First-principles data

Lu3BiSe2 (P-3m1) | HSE06 with spin-orbit coupling | narrowing of HSE06's band gap by spin-orbit coupling 0.00 eV
monoclinic BaBiO$_2$(NO$_3$) (Cm, No. 8) | r²SCAN | net magnetic moment 0.0 μB/atom